HISS predicts that interstitial H near the Si3N4/Si(001) interface (1.3 Å into the amorphous Si3N4 from interface 2, bonded to 1 N at charge +1, bonded to 1 Si at charge -1) (remark: one site in one model; one charge is only metastable; a lower state of another sort isn't counted; the defect moves or rebonds away from this site; its depth differs with its charge; the same calculation in HSE06 missed its lab check) has a transition level above valence band of Si (0/-1) of -0.11 eV. DFT-HSE06 gives an N dangling bond (back-bonded to two Si) near the nitrided SiO2/Si(001) interface (2.0 Å into the amorphous SiO2 from interface 2) (remark: one site in one model; one charge is only metastable; this method missed its lab check) a transition level above valence band of Si (0/-1) of -0.24 eV, a transition level below conduction band of Si (0/-1) of 1.36 eV, a transition level above valence band of amorphous SiO2 (0/-1) of 3.54 eV and a transition level below conduction band of amorphous SiO2 (0/-1) of 3.93 eV. DFT-HSE06 predicts that Si dangling bond back-bonded to two Si and one O near the interface of the HfO2/SiO2/Si(001) stack (0.5 Å into the Si from interface 4, the lower (001) face of Si against SiO2) (remark: one site in one model; this method failed its lab check) has a transition level above valence band of Si (0/-1) of 1.09 eV, a transition level below conduction band of Si (0/-1) of 0.03 eV, a transition level above valence band of amorphous HfO2 (0/-1) of 4.31 eV, a transition level below conduction band of amorphous HfO2 (0/-1) of 1.25 eV, a transition level above valence band of amorphous SiO2 (0/-1) of 4.87 eV and a transition level below conduction band of amorphous SiO2 (0/-1) of 2.61 eV. HISS gives missing N atom near the interface of a Si2N2O film on Si(001) (0.4 Å into the Si from interface 2, at a site bonded to 3 Si) (remark: one site in one model; one charge is only metastable; the carrier is trapped on other atoms nearby; the same calculation in HSE06 missed its lab check) a transition level above valence band of Si (+3/+2) of -0.69 eV and a transition level above valence band of Si (+2/+1) of -0.16 eV. TASK predicts that missing N atom near the interface of a Si4O5N2 film on Si(001) (0.1 Å into the amorphous Si4O5N2 from interface 2, at a site bonded to 3 Si) (remark: one site in one model; a metastable level in HSE06; the defect moves or rebonds away from this site; the same calculation in HSE06 missed its lab check) has a transition level above valence band of Si (+1/0) of 0.89 eV. DFT-HSE06 predicts that an O vacancy near the interface of HfO2 on Si(001) (2.7 Å into the amorphous HfO2 from interface 1, the upper (001) face of Si against HfO2, at a site bonded to 3 Hf) (remark: one site in one model; one charge is only metastable; a nearby site is lower; a lower state of another sort isn't counted; not converged with the cell's size; a lower structure may be missing; this method missed its lab check) has a transition level above valence band of Si (+2/+1) of 1.63 eV, a transition level below conduction band of Si (+2/+1) of -0.50 eV, a transition level above valence band of amorphous HfO2 (+2/+1) of 3.89 eV, a transition level below conduction band of amorphous HfO2 (+2/+1) of 1.66 eV, a transition level above valence band of Si (+2/0) of 1.46 eV and a transition level below conduction band of Si (+2/0) of -0.33 eV. HISS predicts that an O vacancy near the interface of a Hf0.5Zr0.5O2 and SiO2 bilayer on Si(001), Hf0.5Zr0.5O2 outermost (0.4 Å into the amorphous SiO2 from interface 3, the second interface of SiO2 with Hf0.5Zr0.5O2, at a site bonded to 1 Hf + 1 Si + 1 Zr) (remark: one site in one model; one charge is only metastable; not converged with the cell's size; the same calculation in HSE06 missed its lab check) has a transition level above valence band of Si (+2/0) of -0.01 eV and a transition level above valence band of Si (+1/0) of -1.10 eV.